Calculated properties

r²SCAN+rVV10 gives Cs3Al2Bi3 in P2_1/m a normalized first moment of the occupied Bi 6p projected density of states about the VBM of -1.57 eV.